SrPo [Fm3̄m] / r2SCAN meta-GGA / density: 6.11 g/cm³ / energy above competing phases: -370 meV/atom / cohesive energy: 3.76 eV/atom; vs measured: density = 6.3 g/cm³ (halite type)
Sr₃Al₂O₆ [C2/c], temperature: 900, bands: hse06, carriers: electrons, doping: 19 / strained cells' levels (r2SCAN, without spin-orbit coupling) / electrons' deformation potential: 3.0 eV